Computed values

| Formula | Case | Method | Remark | Result |
|---|---|---|---|---|
| O-site vacancy in amorphous quaternary In–Ga–Zn–O, In:Ga:Zn = 5:1:6 | averaged over samples | HSE06 (relaxed in HSE06) + transition-state theory with r²SCAN prefactors | a learned potential made the glass; not checked against measurements | log10 D (cm²/s) at 100 °C, q = +2 -18.2; log10 D (cm²/s) at 200 °C, q = +2 -14.6; log10 D (cm²/s) at 300 °C, q = +2 -12.3; log10 D (cm²/s) at 400 °C, q = +2 -10.7 |
| an O vacancy in amorphous InGaZnO4 of low density (4.75 g/cm³) | 168-atom sample no. 8 | DD-PBE0 + transition-state theory with r²SCAN prefactors | a learned potential made the glass; not checked against measurements; corrected for the glass's own relaxation; a lower path may be missing | trap-limited defect diffusivity at 100 °C as log10(D in cm²/s), E_F at the CBM, trapping in charge state 0 -44.7; trap-limited defect diffusivity at 200 °C as log10(D in cm²/s), E_F at the CBM, trapping in charge state 0 -35.7; trap-limited defect diffusivity at 300 °C as log10(D in cm²/s), E_F at the CBM, trapping in charge state 0 -29.8; trap-limited defect diffusivity at 400 °C as log10(D in cm²/s), E_F at the CBM, trapping in charge state 0 -25.6 |
| H_i in a-In-Ga-Zn-O (In:Ga:Zn = 3:2:1) | sample #8, 174 atoms | HISS + transition-state theory with r²SCAN prefactors | a learned potential made the glass; the activation energy is too high, to judge by measurements | log10 D (cm²/s) at 100 °C, q = +1 -16.5; log10 D (cm²/s) at 200 °C, q = +1 -13.4; log10 D (cm²/s) at 300 °C, q = +1 -11.4; log10 D (cm²/s) at 400 °C, q = +1 -10.1 |
| H_i in a-In-Ga-Zn-O (In:Ga:Zn = 1:4:1) | sample #8, 174 atoms | HSE06 + transition-state theory with r²SCAN prefactors | a learned potential made the glass; the activation energy is too high, to judge by measurements | log10 D (cm²/s) at 100 °C, q = +1 -20.2; log10 D (cm²/s) at 200 °C, q = +1 -16.0; log10 D (cm²/s) at 300 °C, q = +1 -13.2; log10 D (cm²/s) at 400 °C, q = +1 -11.3 |
| H interstitial in an amorphous Ga-Zn mixed oxide (Ga:Zn = 1:5 by moles of metal) | sample #2, 150 atoms | HSE06 (relaxed in HSE06) + transition-state theory with r²SCAN prefactors | a learned potential made the glass; the activation energy is too high, to judge by measurements | log10 D (cm²/s) at 100 °C, q = +1 -18.3; log10 D (cm²/s) at 200 °C, q = +1 -14.7; log10 D (cm²/s) at 300 °C, q = +1 -12.4; log10 D (cm²/s) at 400 °C, q = +1 -10.7 |
| H interstitial in an amorphous Ga-Zn mixed oxide (Ga:Zn = 5:1 by moles of metal) | sample #2, 174 atoms | HISS + transition-state theory with r²SCAN prefactors | a learned potential made the glass; the activation energy is too high, to judge by measurements | trap-limited defect diffusivity at 100 °C as log10(D in cm²/s), E_F at the CBM, trapping in charge state -1 -25.2; trap-limited defect diffusivity at 200 °C as log10(D in cm²/s), E_F at the CBM, trapping in charge state -1 -20.2; trap-limited defect diffusivity at 300 °C as log10(D in cm²/s), E_F at the CBM, trapping in charge state -1 -17.0; trap-limited defect diffusivity at 400 °C as log10(D in cm²/s), E_F at the CBM, trapping in charge state -1 -14.7 |
| O-site vacancy in amorphous quaternary In–Ga–Zn–O, In:Ga:Zn = 1:3:2 | sample #2, 168 atoms | HISS + transition-state theory with r²SCAN prefactors | a learned potential made the glass; not checked against measurements | log10 D (cm²/s) at 100 °C, q = +2 -30.9; log10 D (cm²/s) at 200 °C, q = +2 -24.5; log10 D (cm²/s) at 300 °C, q = +2 -20.4; log10 D (cm²/s) at 400 °C, q = +2 -17.5 |
| O-vacancy defect in an a-In-Ga-O film composition of In:Ga = 1:1 (atomic) | sample #3, 180 atoms | HSE06 (relaxed in HSE06) + transition-state theory with r²SCAN prefactors | a learned potential made the glass; not checked against measurements; corrected for the glass's own relaxation | trap-limited defect diffusivity at 100 °C as log10(D in cm²/s), E_F at the CBM, trapping in charge state 0 -24.5; trap-limited defect diffusivity at 200 °C as log10(D in cm²/s), E_F at the CBM, trapping in charge state 0 -19.7; trap-limited defect diffusivity at 300 °C as log10(D in cm²/s), E_F at the CBM, trapping in charge state 0 -16.5 |
| interstitial H in amorphous In-Ga-Zn oxide (In:Ga:Zn = 2:1:1) | mean over samples | r²SCAN + transition-state theory | a learned potential made the glass; the activation energy is too high, to judge by measurements | log10 D (cm²/s) at 100 °C, q = +1 -18.3; log10 D (cm²/s) at 200 °C, q = +1 -14.7; log10 D (cm²/s) at 300 °C, q = +1 -12.4; log10 D (cm²/s) at 400 °C, q = +1 -10.8 |
| V_O defect in amorphous Ga2O3 | sample #7, 180 atoms | r²SCAN + transition-state theory | a learned potential made the glass; not checked against measurements; corrected for the glass's own relaxation | log10 D (cm²/s) at 100 °C, q = +2 -21.5; log10 D (cm²/s) at 200 °C, q = +2 -17.1; log10 D (cm²/s) at 300 °C, q = +2 -14.3; log10 D (cm²/s) at 400 °C, q = +2 -12.4 |
| H interstitial in an amorphous In-Zn mixed oxide (In:Zn = 1:5 by moles of metal) | sample #4, 150 atoms | HSE06 (relaxed in HSE06) + transition-state theory with r²SCAN prefactors | a learned potential made the glass; the activation energy is too high, to judge by measurements | log10 D (cm²/s) at 100 °C, q = +1 -15.9; log10 D (cm²/s) at 200 °C, q = +1 -13.1; log10 D (cm²/s) at 300 °C, q = +1 -11.3; log10 D (cm²/s) at 400 °C, q = +1 -10.1 |
| O-vacancy defect in an a-In-Zn-O film composition of In:Zn = 5:1 (atomic) | sample #6, 174 atoms | HISS + transition-state theory with r²SCAN prefactors | a learned potential made the glass; not checked against measurements; the highest saddle's energy is only estimated | log10 D (cm²/s) at 100 °C, q = +2 -20.0; log10 D (cm²/s) at 200 °C, q = +2 -16.0; log10 D (cm²/s) at 300 °C, q = +2 -13.4; log10 D (cm²/s) at 400 °C, q = +2 -11.6 |
| O-site vacancy in amorphous quaternary In–Ga–Zn–O, In:Ga:Zn = 2:1:2 | sample #6, 161 atoms | HSE06 (relaxed in HSE06) + transition-state theory with r²SCAN prefactors | a learned potential made the glass; not checked against measurements; the highest saddle's energy is only estimated; corrected for the glass's own relaxation | log10 D (cm²/s) at 100 °C, q = +2 -23.9; log10 D (cm²/s) at 200 °C, q = +2 -19.2; log10 D (cm²/s) at 300 °C, q = +2 -16.1; log10 D (cm²/s) at 400 °C, q = +2 -14.0 |
| O-site vacancy in amorphous quaternary In–Ga–Zn–O, In:Ga:Zn = 1:2:1 | sample #4, 171 atoms | HSE06 (relaxed in HSE06) + transition-state theory with r²SCAN prefactors | a learned potential made the glass; not checked against measurements; corrected for the glass's own relaxation | trap-limited defect diffusivity at 100 °C as log10(D in cm²/s), E_F at the CBM, trapping in charge state 0 -27.0; trap-limited defect diffusivity at 200 °C as log10(D in cm²/s), E_F at the CBM, trapping in charge state 0 -21.7; trap-limited defect diffusivity at 300 °C as log10(D in cm²/s), E_F at the CBM, trapping in charge state 0 -18.1; trap-limited defect diffusivity at 400 °C as log10(D in cm²/s), E_F at the CBM, trapping in charge state 0 -15.6 |
| O-vacancy defect in an a-Ga-Zn-O film composition of Ga:Zn = 2:1 (atomic) | sample #5, 168 atoms | r²SCAN + transition-state theory | a learned potential made the glass; not checked against measurements; a lower path may be missing | log10 D (cm²/s) at 100 °C, q = +2 -20.8; log10 D (cm²/s) at 200 °C, q = +2 -17.0; log10 D (cm²/s) at 300 °C, q = +2 -14.6; log10 D (cm²/s) at 400 °C, q = +2 -12.9 |
| H interstitial in an amorphous In-Zn mixed oxide (In:Zn = 1:1 by moles of metal) | sample #5, 162 atoms | HISS + transition-state theory with r²SCAN prefactors | a learned potential made the glass; the activation energy is too high, to judge by measurements | log10 D (cm²/s) at 100 °C, q = +1 -18.4; log10 D (cm²/s) at 200 °C, q = +1 -14.7; log10 D (cm²/s) at 300 °C, q = +1 -12.3; log10 D (cm²/s) at 400 °C, q = +1 -10.6 |
| H interstitial in an amorphous Ga-Zn mixed oxide (Ga:Zn = 1:1 by moles of metal) | sample #2, 162 atoms | HSE06 + transition-state theory with r²SCAN prefactors | a learned potential made the glass; the activation energy is too high, to judge by measurements | log10 D (cm²/s) at 100 °C, q = +1 -16.6; log10 D (cm²/s) at 200 °C, q = +1 -13.3; log10 D (cm²/s) at 300 °C, q = +1 -11.2; log10 D (cm²/s) at 400 °C, q = +1 -9.7 |
| H_i in a-In-Ga-Zn-O (In:Ga:Zn = 4:2:3) | sample #4, 168 atoms | HISS + transition-state theory with r²SCAN prefactors | a learned potential made the glass; the activation energy is too high, to judge by measurements | log10 D (cm²/s) at 100 °C, q = +1 -24.5; log10 D (cm²/s) at 200 °C, q = +1 -19.5; log10 D (cm²/s) at 300 °C, q = +1 -16.2; log10 D (cm²/s) at 400 °C, q = +1 -13.9 |
| O-site vacancy in amorphous quaternary In–Ga–Zn–O, In:Ga:Zn = 2:1:3 | sample #7, 162 atoms | DD-PBE0 + transition-state theory with r²SCAN prefactors | a learned potential made the glass; not checked against measurements | log10 D (cm²/s) at 100 °C, q = +2 -20.4; log10 D (cm²/s) at 200 °C, q = +2 -16.3; log10 D (cm²/s) at 300 °C, q = +2 -13.6; log10 D (cm²/s) at 400 °C, q = +2 -11.8 |
| an O vacancy in amorphous In-Ga-Zn oxide (In:Ga:Zn = 3:1:1) | 168-atom sample no. 4 | DD-PBE0 + transition-state theory with r²SCAN prefactors | a learned potential made the glass; not checked against measurements; the highest saddle's energy is only estimated | trap-limited defect diffusivity at 100 °C as log10(D in cm²/s), E_F at the CBM, trapping in charge state 0 -18.9; trap-limited defect diffusivity at 200 °C as log10(D in cm²/s), E_F at the CBM, trapping in charge state 0 -15.0; trap-limited defect diffusivity at 300 °C as log10(D in cm²/s), E_F at the CBM, trapping in charge state 0 -12.6; trap-limited defect diffusivity at 400 °C as log10(D in cm²/s), E_F at the CBM, trapping in charge state 0 -10.9 |
| H interstitial in an amorphous Ga-Zn mixed oxide (Ga:Zn = 1:2 by moles of metal) | sample #5, 156 atoms | HSE06 + transition-state theory with r²SCAN prefactors | a learned potential made the glass; the activation energy is too high, to judge by measurements | trap-limited defect diffusivity at 100 °C as log10(D in cm²/s), E_F at the CBM, trapping in charge state -1 -20.3; trap-limited defect diffusivity at 200 °C as log10(D in cm²/s), E_F at the CBM, trapping in charge state -1 -16.4; trap-limited defect diffusivity at 300 °C as log10(D in cm²/s), E_F at the CBM, trapping in charge state -1 -13.9; trap-limited defect diffusivity at 400 °C as log10(D in cm²/s), E_F at the CBM, trapping in charge state -1 -12.1 |
| O-site vacancy in amorphous quaternary In–Ga–Zn–O, In:Ga:Zn = 5:1:3 | sample #4, 168 atoms | HISS + transition-state theory with r²SCAN prefactors | a learned potential made the glass; not checked against measurements; the highest saddle's energy is only estimated; corrected for the glass's own relaxation | log10 D (cm²/s) at 100 °C, q = +2 -26.1; log10 D (cm²/s) at 200 °C, q = +2 -20.9; log10 D (cm²/s) at 300 °C, q = +2 -17.4; log10 D (cm²/s) at 400 °C, q = +2 -15.0 |
| O-vacancy defect in an a-In-Ga-O film composition of In:Ga = 1:5 (atomic) | sample #7, 180 atoms | HSE06 + transition-state theory with r²SCAN prefactors | a learned potential made the glass; not checked against measurements | trap-limited defect diffusivity at 100 °C as log10(D in cm²/s), E_F at the CBM, trapping in charge state 0 -19.8; trap-limited defect diffusivity at 200 °C as log10(D in cm²/s), E_F at the CBM, trapping in charge state 0 -16.2; trap-limited defect diffusivity at 300 °C as log10(D in cm²/s), E_F at the CBM, trapping in charge state 0 -13.9; trap-limited defect diffusivity at 400 °C as log10(D in cm²/s), E_F at the CBM, trapping in charge state 0 -12.4 |
| H_i in a-In-Ga-Zn-O (In:Ga:Zn = 1:1:2) | sample #3, 162 atoms | HSE06 (relaxed in HSE06) + transition-state theory with r²SCAN prefactors | a learned potential made the glass; the activation energy is too high, to judge by measurements | log10 D (cm²/s) at 100 °C, q = +1 -15.5; log10 D (cm²/s) at 200 °C, q = +1 -12.5; log10 D (cm²/s) at 300 °C, q = +1 -10.6; log10 D (cm²/s) at 400 °C, q = +1 -9.2 |